Computed values

[DFT (PBEsol)] CoCrN2 (cobalt chromium nitride) in P63mc: V/N = 8.3 A^3/atom
[optB86b-vdW] α-HfNBr: theoretical band-gap energy = 2.14 eV
[DFT (PBEsol)] V-Au-Cu compound V2AuCu in P4mm (remark: without LO-TO splitting): highest-frequency Γ mode without LO–TO splitting = 258 1/cm
[HISS] BaBiAs (barium bismuth arsenide) in P21/m (remark: doubtful): density of states within about 0.2 eV of the Fermi energy = 0.267 states/eV per atom
[MACE-MPA-0 (machine-learned potential)] LuAg2GaS4 (lutetium silver gallium sulfide) in I-4: V/N = 24.3 A^3/atom
[DFT (PBEsol)] ZrNb2Si6 (zirconium niobium silicide) in C222: density of states within about 0.2 eV of the Fermi energy = 0.229 states/eV per atom, modulus of rigidity (Hill average) = 134.8 GPa, isotropic Young's modulus in the Voigt–Reuss–Hill (VRH) scheme = 320.4 GPa, polycrystalline Poisson's ratio ν (Hill average) = 0.188, longitudinal sound speed in the polycrystalline material = 7.988 km s⁻¹, transverse wave speed cT in a polycrystalline solid = 4.952 km s⁻¹
[r2SCAN meta-GGA] Lu-Al compound Lu3Al in Pm-3m: density of states within about 0.2 eV of the Fermi energy = 0.824 states/eV per atom, ⟨vF⟩ = 4.175 10⁵ m/s, modulus of rigidity (Hill average) = 43.10 GPa, isotropic Young's modulus in the Voigt–Reuss–Hill (VRH) scheme = 103.7 GPa, single-crystal elastic constant C11 = 105.0 GPa, single-crystal elastic constant C12 = 34.94 GPa
[r2SCAN meta-GGA] YLuO3 (yttrium lutetium oxide) in Pnma, +4.5% equibiaxial strain in (001): V/N = 14.2 A^3/atom
[r2SCAN meta-GGA] Ga3BN2P2 in P-4m2: minimum optical phonon frequency ω_min at the Γ point (imaginary modes negative) = 123.1 1/cm, directionally averaged lattice thermal conductivity κL at 300 K = 68.50 W/m-K, phonon thermal conductivity κph in the plane normal to c at 300 K = 79.29 W/m-K, average lattice thermal conductivity of the isotopically pure crystal at 300 K = 74.83 W/m-K
[DFT (PBEsol)] NbW2Mo5 in I4/mmm (remark: without LO-TO splitting): highest-frequency Γ mode without LO–TO splitting = 284 1/cm
[rVV10] Ca2Au2CoNiP4 in C222: net magnetic moment μ = 0.10 μB per atom
[SevenNet-l3i5 (machine-learned potential)] Ca-Pd-Ag compound CaPdAg4 in F-43m, -0.5% equibiaxial strain in (111): V/N = 19.7 A^3/atom
[PET-OMAD-S (machine-learned potential)] SrInP (strontium indium phosphide) in P3m1: formation energy per atom = -0.68 eV/atom
[DFT (PBEsol)] Nb-V-Zn compound Nb2V3Zn in Amm2: theoretical band-gap energy = 0.00 eV
[DFT (PBEsol)] W-Mo compound W3Mo5 in Im-3m, fixed Nb3Mo5 cell: density of states within about 0.2 eV of the Fermi energy = 0.572 states/eV per atom
[DFT (PBEsol)] BiInSe3 (bismuth indium selenide) in P21/m: CBM effective mass = 0.12 m0
[rMGGAC] YAgS2 (yttrium silver sulfide) in P3m1: directionally averaged hole effective mass (harmonic mean) = 1.083 m0
[HSE06 hybrid DFT] Ir, -1.6% equibiaxial strain in (111): density of states within about 0.2 eV of the Fermi energy = 0.690 states/eV per atom, ⟨vF⟩ = 9.800 10⁵ m/s
[PET-MAD-S 1.6 (machine-learned potential)] CsBe4P2As in P4/mmm (remark: without LO-TO splitting): highest-frequency Γ mode without LO–TO splitting = 574 1/cm
[CHGNet 0.3.0 (machine-learned potential)] MgZn3Se2Te2 in P3m1, P = 8 GPa (remark: without LO-TO splitting): highest-frequency Γ mode without LO–TO splitting = 366 1/cm
[DFT (PBEsol)] Zn3S2Se in R3m, +3% biaxial strain in the (0001) plane: elastic strain energy = 14.25 meV/atom, mean biaxial stress (tension positive) = 4.038 GPa
[HSE06 hybrid DFT] Sc2Si3 in Imm2: formation energy per atom = -0.56 eV/atom
[DFT-LDA] Mg5Cu in P-62m: density of states within about 0.2 eV of the Fermi energy = 0.275 states/eV per atom
[r2SCAN+SOC] Pb3HgSn2Te6 (lead mercury tin telluride) in Amm2: density of states within about 0.4 eV of the Fermi energy = 0.261 states/eV per atom